Simulation summary

Calculations on Co2TaSi2 (I4/mmm) with HISS+SOC yield a N(E) within ~0.2 eV of E_F of 0.282 states/eV per atom.

Calculations on Th2NBiO (P3m1) with GGA-PBEsol yield an elastic stiffness c33 of 177.6 GPa, an elastic stiffness c44 of 74.79 GPa, a Poisson's ratio from the Hill-averaged bulk and shear moduli of 0.300, a polycrystalline longitudinal sound velocity of 4.141 km/s, a S-wave velocity of the polycrystalline material of 2.213 km/s and a θ_D from elastic constants of 264.8 K.

With r²SCAN, we obtain for rhombohedral ordered Sc0.5Al0.5N (R3m) (at a pressure of 16 GPa) a volume per atom of 11.5 Å³/atom.

With HSE, we obtain for tetragonal Cd4SSeTe2 (P-42m) (shear strain of +6.75% between the [001] and [100] directions) a mean NN distance of 2.657 Å, a d_min(Se–first shell) of 2.685 Å and a longest Se bond length in the first coordination shell of 2.694 Å.

Calculations on rhombohedral SrNiBr6 (R-3m) with HSE (remark: doubtful: it relaxed to a cell whose proportions differ from the given one's by over 8%) yield an elastic stiffness c33 of 48.52 GPa, an elastic stiffness c44 of 3.52 GPa, a Poisson's ratio from the Hill-averaged bulk and shear moduli of 0.276, a polycrystalline longitudinal sound velocity of 1.573 km/s, a S-wave velocity of the polycrystalline material of 0.875 km/s and a θ_D from elastic constants of 88.93 K.

With LAK, we obtain for hexagonal ordered Si0.5Sn0.5 (P63mc) (at a pressure of 4 GPa) a volume per atom of 26.8 Å³/atom.

Calculations on trigonal Fe2Zn2Ge (P-3m1) with HSEsol yield a net magnetic moment μ of 1.05 μB/atom.

Calculations on hexagonal VNb5N6 (P-62m) with PET-OMat-S (machine-learned potential) yield a formation enthalpy of -1.05 eV/atom.

With GGA-PBEsol, we obtain for tetragonal SrRh2GeP (I4mm) a lowest optical phonon frequency at Γ (imaginary shown as negative) of 126.9 cm⁻¹, a phonon resistivity ρ_ph perpendicular to c at room temperature of 35.13 μΩ·cm, a phonon contribution to the c-axis resistivity at room temperature of 21.88 μΩ·cm, an EPC constant λ of 0.354 and an electron mean free path at room temperature of 6.270 nm.

Calculations on orthorhombic Ti2MnB2 (Cmmm) with AM05 (remark: doubtful: it includes the strain energy of another functional's geometry) yield a formation enthalpy of -0.78 eV/atom.

With BLYP, we obtain for tetragonal Zr2In (I4/mmm) (remark: without LO-TO splitting) a maximum zone-center phonon frequency (no LO-TO splitting) of 147 cm⁻¹.

Calculations on Cd4ZnSe2Te3 (R3m) with PET-OMat-S (machine-learned potential) yield an elastic stiffness c44 of 13.35 GPa, a Poisson's ratio from the Hill-averaged bulk and shear moduli of 0.331, a polycrystalline longitudinal sound velocity of 3.262 km/s, a S-wave velocity of the polycrystalline material of 1.640 km/s and a θ_D from elastic constants of 171.7 K.

Calculations on Nb4GaSi (I422) (on the lattice of Zr4GaSi) with HSEsol+SOC yield a computed electronic band gap of 0.00 eV.

With GGA-PBEsol, we obtain for Ag2CdSiSe4 (I-42m) (-0.5% uniaxial strain along [001]) a volume per atom of 24.9 Å³/atom.

With r²SCAN, we obtain for Pb3MgS4 (Amm2) a formation enthalpy of -0.84 eV/atom.

Calculations on monoclinic Sn5SiP6 (Cm) with LDA (remark: doubtful: it includes the strain energy of another functional's geometry) yield a formation enthalpy of 0.05 eV/atom.

Calculations on monoclinic SrMgPO4F (C2/c) with GGA-PBEsol yield a bulk modulus B of 94 GPa.

Calculations on gamma-TiAl (P4/mmm) with LDA yield a lowest optical phonon frequency at Γ (imaginary shown as negative) of 274.1 cm⁻¹.

With PET-OMAD-S (machine-learned potential), we obtain for Ti3InN (Pm-3m) a bulk modulus B of 147 GPa.

With r²SCAN, we obtain for tetragonal Pb3In2O5Se (P4/mmm) (remark: without LO-TO splitting) a maximum zone-center phonon frequency (no LO-TO splitting) of 678 cm⁻¹.

With GGA-PBEsol, we obtain for rhombohedral KBiSe2 (R3m) a θ_D from elastic constants of 194.8 K.

Calculations on trigonal Ti3Mo2Zr3C8 (P3m1) with BEEF-vdW yield a N(E) within ~0.4 eV of E_F of 0.550 states/eV per atom.

With HSE, we obtain for BaRu2GeAs (I4mm) an elastic stiffness c33 of 77.45 GPa, an elastic stiffness c44 of 50.12 GPa, a Poisson's ratio from the Hill-averaged bulk and shear moduli of 0.193, a polycrystalline longitudinal sound velocity of 4.403 km/s, a S-wave velocity of the polycrystalline material of 2.715 km/s and a θ_D from elastic constants of 324.3 K.

With HSE, we obtain for tetragonal LiSr2AuO4 (P4/mmm) a bulk modulus B of 96 GPa.